Computed values

With r²SCAN, we obtain for C16H16N2S4 (space group P-1) (remark: doubtful) an electron band mass of 3.91 m_e.

With GGA-PBEsol, we obtain for reidite (zirconium orthosilicate) (space group No. 88) (+1.5% biaxial strain in the (110) plane) (remark: doubtful) an electron band mass of 3.46 m_e.

Calculations on C7H5IO2 (space group P21) with r²SCAN+D3(BJ) yield an electron band mass of 4.07 m_e.

Calculations on Cd2SSe (space group P3m1) (+2.25% shear strain between [11-20] and [1-100]) with r²SCAN yield an electron band mass of 0.12 m_e.

With M06-SX, we obtain for Sr2CdH6 (space group P-3m1) (on the lattice of Sr2MgH6) an electron band mass of 0.34 m_e.

With WC, we obtain for yttrium trifluoride (space group No. 194) an electron band mass of 2.28 m_e.

With GGA-PBEsol, we obtain for NaAcPb2S4 (space group No. 67) an electron band mass of 0.22 m_e.

Calculations on BaMgAsH (space group No. 129) with PBEsol+D3 (remark: doubtful) yield an electron band mass of 0.55 m_e.

Calculations on zirconium molybdate (space group No. 12) (+1.6% uniaxial strain along [001], other dimensions held) with rev-vdW-DF2 yield an electron band mass of 1.01 m_e.

With optB86b-vdW, we obtain for Na2MgH4 (space group No. 139) (remark: doubtful) an electron band mass of 0.59 m_e.

With GGA-PBEsol, we obtain for Pb3CdSnTe5 (space group R3m) (+0.8% biaxial strain in the (0001) plane) an electron band mass of 0.12 m_e.

With r²SCAN+D3(BJ), we obtain for In2SeS (space group P-6m2) (+2% biaxial strain in the (0001) plane, other dimensions held) an electron band mass of 0.14 m_e.

With GGA-PBEsol, we obtain for In5GaAlP7 (space group No. 160) (-2.4% biaxial strain in the (0001) plane) an electron band mass of 0.09 m_e.

Calculations on Pb3CdS2Se2 (space group No. 160) (-0.75% biaxial strain in the (11-20) plane) with vdW-DF-cx (remark: doubtful) yield an electron band mass of 0.15 m_e.

With GGA-PBEsol, we obtain for In6WO12 (space group No. 148) (+3.6% shear strain between [1-100] and [0001]) an electron band mass of 0.24 m_e.

Calculations on MgBH5 (space group No. 15) with GLLB-SC yield an electron band mass of 0.69 m_e.

With r²SCAN+D3(BJ), we obtain for indium selenoiodide (space group No. 156) an electron band mass of 0.43 m_e.

Calculations on Ba2SiOSe3 (space group No. 11) with GGA-PBEsol yield an electron band mass of 0.70 m_e.

With r²SCAN, we obtain for Cs5AuO2Te (space group No. 123) (remark: doubtful) an electron band mass of 1.03 m_e.

With GGA-PBEsol, we obtain for La2Bi4O8BrCl (space group I4/mmm) an electron band mass of 0.26 m_e.

Calculations on RbCaSbBr6 (space group No. 149) with r²SCAN yield an electron band mass of 1.12 m_e.

Calculations on PdSiS2Te (space group No. 12) with OFR2 yield an electron band mass of 0.41 m_e.

With GGA-PBEsol, we obtain for ZrPtSn2S8 (space group C2/m) an electron band mass of 0.39 m_e.

With r²SCAN, we obtain for manganese(II) tungstate (space group No. 13) (remark: doubtful) an electron band mass of 2.42 m_e.